CuAu-ordered GaAlAs2 (space group P-4m2), W on Al's site, an ordered alloy by r2SCAN → shortest W–As bond length, q = +1 2.47 angstrom, magnitude of the W displacement from its lattice site for defect charge +1 0.02 angstrom, shortest W–As bond length, q = 0 2.45 angstrom, magnitude of the W displacement from its lattice site for defect charge 0 0.02 angstrom, shortest W–As bond length, q = -1 2.43 angstrom, magnitude of the W displacement from its lattice site for defect charge -1 0.01 angstrom